Compound	Symmetry	Method	Result
intermetallic TiMnFe	No. 74	r2SCAN meta-GGA	imaginary part of the dielectric constant due to interband transitions at 0.5 eV 48; imaginary part of the dielectric constant due to interband transitions at 0.75 eV 55; imaginary part of the dielectric constant due to interband transitions at 1 eV 41; imaginary part of the dielectric constant due to interband transitions at 1.25 eV 31; imaginary part of the dielectric constant due to interband transitions at 1.5 eV 34; imaginary part of the dielectric constant due to interband transitions at 2 eV 30
intermetallic Ta$_{2}$MoZn	No. 123	r2SCAN meta-GGA	imaginary part of the dielectric constant due to interband transitions at 3 eV 23; imaginary part of the dielectric constant due to interband transitions at 5 eV 13